Computed values

## hexagonal La2O3
r²SCAN results
mean electron effective mass: 1.31 electron masses

## Sb4GaVO10 [Cm]
LDA results
remark: doubtful
mean electron effective mass: 2.96 electron masses

## CuTe2I [P21/c]
PBEsol+D3(BJ) results
remark: doubtful
mean electron effective mass: 0.79 electron masses

## Sr2HfTiO6 [I4/m]
GGA-PBE results
remark: doubtful
mean electron effective mass: 0.79 electron masses

## Mg3Zn4S3Se4 [Imm2]
GGA-PBEsol results
mean electron effective mass: 0.16 electron masses

## Sc2InGaS6 [Cm], -1% biaxial strain in the (001) plane
r²SCAN+rVV10 results
remark: doubtful
mean electron effective mass: 0.56 electron masses

## β-InSe, -4.5% biaxial strain in the (0001) plane, other dimensions held
PBE+D3(BJ) results
mean electron effective mass: 0.10 electron masses
experimental value: unstrained InSe (phase not stated): electron mass = 0.143 m_e

## K6AuCuO2 [P-6m2]
GGA-PBEsol results
remark: doubtful
mean electron effective mass: 0.76 electron masses